| crystal | functional | remark | Allen-Feldman thermal conductivity at 300 K [W/(m K)] | thermal diffusivity at 300 K [mm²/s] |
|---|---|---|---|---|
| amorphous In14Ag9As5Se72 | r²SCAN+rVV10 | a learned potential made the glass; this method failed its lab check; its conductivities tend to be low | 0.167 | 0.114 |
| amorphous Ge30Te36Se34 | r²SCAN+rVV10 | a learned potential made the glass; this method failed its lab check; its conductivities tend to be low | 0.131 | 0.107 |
| amorphous Hf65La19Ti16 oxide | r²SCAN+rVV10 | a learned potential made the glass; this method failed its lab check; its conductivities tend to be low | 0.822 | 0.334 |
| amorphous Zr81Y19 oxide | r²SCAN+rVV10 | a learned potential made the glass; this method failed its lab check; its conductivities tend to be low | 1.02 | 0.409 |
| amorphous 75SiO2-16.2B2O3-8.8Al2O3 (mol%) | r²SCAN+rVV10 | a learned potential made the glass; this method failed its lab check; its conductivities tend to be low | 0.798 | 0.477 |
| amorphous 72.9Nb2O5-14Ga2O3-13.1SiO2 (mol%) | r²SCAN+rVV10 | a learned potential made the glass; this method failed its lab check; its conductivities tend to be low | 0.741 | 0.355 |
| amorphous 79ZrO2-21TiO2 (mol%) | r²SCAN+rVV10 | a learned potential made the glass; this method failed its lab check; its conductivities tend to be low | 1.09 | 0.421 |
| amorphous Ge18Se50Te32 | r²SCAN+rVV10 | a learned potential made the glass; this method failed its lab check; its conductivities tend to be low | 0.125 | 0.103 |
| amorphous 58TiO2-13.6Ta2O5-28.4TeO2 (mol%) | r²SCAN+rVV10 | a learned potential made the glass; this method failed its lab check; its conductivities tend to be low | 0.809 | 0.340 |
| amorphous In53Ge28Ga19 oxide | r²SCAN+rVV10 | a learned potential made the glass; this method failed its lab check; its conductivities tend to be low | 0.718 | 0.296 |
| amorphous Si67Zr17Al9Ca7 oxynitride with 28% N | r²SCAN+rVV10 | a learned potential made the glass; this method failed its lab check; its conductivities tend to be low | 0.894 | 0.440 |
| amorphous 24.2In2O3-39.8ZnO-36SnO2 (mol%) | r²SCAN+rVV10 | a learned potential made the glass; this method failed its lab check; its conductivities tend to be low | 0.796 | 0.313 |
| amorphous Hf0.7La0.3O1.105N0.497 | r²SCAN+rVV10 | a learned potential made the glass; this method failed its lab check; its conductivities tend to be low | 0.759 | 0.334 |
| amorphous Si0.72Y0.28O0.78N0.72 | r²SCAN+rVV10 | a learned potential made the glass; this method failed its lab check; its conductivities tend to be low | 0.879 | 0.423 |
| amorphous Ga12Te88 | r²SCAN+rVV10 | a learned potential made the glass; this method failed its lab check; its conductivities tend to be low | 0.134 | 0.118 |
| amorphous Sb26Ge20S49Se5 | r²SCAN+rVV10 | a learned potential made the glass; this method failed its lab check; its conductivities tend to be low | 0.176 | 0.128 |